Computed values

| compound | space group | functional | remark | result |
|---|---|---|---|---|
| LaBiAl2O6 | P4/mmm | DD-r2SCANH | - | theoretical energy gap 4.74 eV |
| Rb2BaPtO4 | I-4m2 | DFT (r2SCAN) | doubtful: a missing or small moment may come from starting with too little spin, or none | E_form -1.55 eV/atom |